A C atom (in C2H5Zn; bonded to 3 H and C) of reacted ZnEt2 (split into C2H5Zn (on N and Si) and C2H5 (on Si)) on bare β-Si3N4(0001) (coverage 0.67 per nm²) was studied in HSE06 ΔSCF on r2SCAN+rVV10 geometries (remark: not checked against measurements; the surface is metastable, as it has a lower form; other products may be lower), where its core-level C 1s binding-energy shift (relative to C bonded to 3 H and C in gaseous ZnEt2) equals -0.08 eV. A C atom (in C2H3O2; bonded to 2 O and C) of reacted acetic acid (split into C2H3O2 (on Si) and H (on O)) on dehydrated a-SiO₂ surface carrying free OH groups (1.4 per nm²) alongside strained, exposed Si atoms (θ = 0.69 nm⁻²) was studied in r2SCAN ΔSCF on r2SCAN+rVV10 geometries (remark: not checked against measurements; one small patch, and a learned potential made the glass; the surface is metastable, as it has a lower form; other products may be lower; less sure, as electrons probably drifted into a level that the hole pulls down), where its C 1s BE shift (reference: C attached to C and 2 O in AcOH vapor) equals -0.06 eV and its core-hole screening contribution to the C 1s binding energy shift with respect to C bound to 2 O and another C in gaseous AcOH equals -1.02 eV. Within HSE06 ΔSCF on r2SCAN+rVV10 geometries, a C atom (in C2H4O; bonded to 3 H and C) of reacted MeCHO (bonded to the surface, from which H2O came loose) on amorphous Al₂O₃ with a surface OH density of 7.2 nm⁻² (θ = 0.90 nm⁻²) (remark: not checked against measurements; one small patch, and a learned potential made the glass; the surface is metastable, as it has a lower form; other products may be lower) is found to have a core-level C 1s binding-energy shift (relative to C bonded to 3 H and C in gaseous MeCHO) of -1.65 eV. A C atom (bonded to 3 F and C; one of 2 alike) of intact adsorbed hexafluoroacetylacetone (enol) on amorphous InGaZnO₄ with a surface OH density of 6.9 nm⁻² (θ = 0.86 nm⁻²) was studied in PBEsol ΔSCF on r2SCAN+rVV10 geometries (remark: not checked against measurements; one small patch, and a learned potential made the glass; the surface is metastable, as it has a lower form; at best metastable, as a reacted form is lower; a bond of the surface opens), where its C 1s XPS chemical shift vs. gas-phase Hhfac (reference C bound to 3 F and C, heavy-neighbor distances 1.32, 1.34, 1.35 and 1.54 Å) equals -1.55 eV. Within r2SCAN ΔSCF on r2SCAN+rVV10 geometries, a C atom (bonded to H, O and C) of intact adsorbed benzaldehyde on amorphous HfO₂ with a surface OH density of 6.7 nm⁻² (θ = 0.84 nm⁻²) (remark: not checked against measurements; one small patch, and a learned potential made the glass; less sure, as electrons probably drifted into a level that the hole pulls down) is found to have a core-level C 1s binding-energy shift (relative to C bonded to H, O and C in gaseous benzaldehyde) of -1.00 eV and a final-state (screening) part of the C 1s shift (relative to C bonded to H, O and C in gaseous benzaldehyde) of -1.63 eV. A C atom (bonded to 2 N, and to Si of the surface) of intact adsorbed 1,3-dimethylimidazol-2-ylidene on Si0.5Ge0.5(100)-(2×1), with one H on each dimer atom (coverage 0.82 per nm²) was studied in HSE06 ΔSCF on r2SCAN+rVV10 geometries (remark: not checked against measurements; one random arrangement of the alloy; at best metastable, as a reacted form is lower; a bond of the surface opens; less sure, as electrons probably drifted into a level that the hole pulls down), where its core-level C 1s binding-energy shift (relative to C bonded to 2 N in gaseous IMe) equals 1.73 eV. Within r2SCAN ΔSCF on r2SCAN+rVV10 geometries, a C atom (in C8H10ORu; bonded to 3 H and C) of reacted RuCpEt(CO)2 (split into C8H10ORu (on Ru) and CO (on Ru)) on adsorbate-free Ru(0001) (θ = 0.99 nm⁻²) (remark: not checked against measurements; other products may be lower) is found to have a core-level C 1s binding-energy shift (relative to C bonded to 3 H and C in gaseous RuCpEt(CO)2, after adding the adsorbate-free surface's work function) of -0.71 eV, an initial-state part of the C 1s shift (relative to C bonded to 3 H and C in gaseous RuCpEt(CO)2, after adding the adsorbate-free surface's work function) of 1.07 eV and a final-state (screening) part of the C 1s shift (relative to C bonded to 3 H and C in gaseous RuCpEt(CO)2, after adding the adsorbate-free surface's work function) of -1.78 eV. Within RPBE ΔSCF on r2SCAN+rVV10 geometries, a C atom (in C2H5; bonded to 2 H and C, and to 3 Mo of the surface; one of 2 alike) of the adsorbed product of the step ZnEt* → Zn* + Et* (earlier: ZnEt2 dissociates at its bond to Et) on bare Mo(110) (coverage 0.89 per nm²) (remark: not checked against measurements; the product may have lower forms) is found to have a C 1s XPS chemical shift from C bound to 3 H and one C in gas-phase Zn(C2H5)2, with the work function of the surface before adsorption added of -1.23 eV. Within RPBE ΔSCF on r2SCAN+rVV10 geometries, a C atom (in C2H6N; bonded to 3 H and N; one of 2 alike) of reacted ZrCp(NMe2)3 (split into C9H17N2Zr (on Ir) and C2H6N (on Ir)) on bare Ir(111) (coverage 0.98 per nm²) (remark: not checked against measurements; other products may be lower) is found to have a C 1s binding energy plus the adsorbate-free surface's work function, minus the 1s binding energy of C bonded to 3 H and N in gas-phase ZrCp(NMe2)3 of -0.17 eV. Within RPBE ΔSCF on r2SCAN+rVV10 geometries, a C atom (bonded to 3 H and C) of intact adsorbed C2H6 on clean C54-TiSi₂(001) (θ = 0.64 nm⁻²) (remark: not checked against measurements; the thin slab distorts; the surface is metastable, as it has a lower form) is found to have a C 1s CLS (reference: C bonded to 3 H and C in C₂H₆ gas, adsorbate-free surface WF added) of -1.50 eV. Within r2SCAN ΔSCF on r2SCAN+rVV10 geometries, a C atom (bonded to 2 H, C and Ga; one of 3 alike) of intact adsorbed GaEt3 on Si(100)(2×1) with 0.5 ML OH and 0.5 ML H paired on each dimer, with OH confined to one side of the row (θ = 0.85 nm⁻²) (remark: not checked against measurements) is found to have a core-level C 1s binding-energy shift (relative to C bonded to 2 H, C and Ga in gaseous GaEt3) of -1.92 eV, an initial-state part of the C 1s shift (relative to C bonded to 2 H, C and Ga in gaseous GaEt3) of -0.56 eV and a final-state (screening) part of the C 1s shift (relative to C bonded to 2 H, C and Ga in gaseous GaEt3) of -1.36 eV. A C atom (bonded to 4 Si at 1.86 to 1.88 Å; 3.1 Å from the defect's centre; 5.3 Å into the 4H-SiC from the interface) at a C vacancy (charge 0; 3.8 Å into the 4H-SiC from the interface) in a stack of SiO₂ on a 4H-SiC(112̄0) substrate was studied in r2SCAN ΔSCF on HSE06 geometries (remark: atoms' shifts narrowly missed their lab check; one small model of the interface), where its C 1s core-level shift relative to the mean binding energy inside defect-free 4H-SiC equals -0.13 eV. A C atom (bonded to H and 2 N, and to 2 W of the surface) of intact adsorbed 1,2,4-triazole on bare W(110) (coverage 0.88 per nm²) was studied in PBEsol ΔSCF on r2SCAN+rVV10 geometries (remark: not checked against measurements), where its core-level C 1s binding-energy shift (relative to C bonded to H and 2 N in gaseous triazole, 1.32 and 1.34 Å from its heavy neighbours, after adding the adsorbate-free surface's work function) equals -1.75 eV. A C atom (bonded to 3 H and N; one of 3 alike) of intact adsorbed AlH3(NMe3) on RuAl(110) (clean surface) (θ = 1.00 nm⁻²) was studied in PBEsol ΔSCF on r2SCAN+rVV10 geometries (remark: not checked against measurements; partly dissociated, with a bond stretched by over 18%; the hole is probably overscreened in this small cell; a charge-transfer final state, so the main line may lie higher), where its core-level C 1s binding-energy shift (relative to C bonded to 3 H and N in gaseous AlH3(NMe3), after adding the adsorbate-free surface's work function) equals -0.61 eV.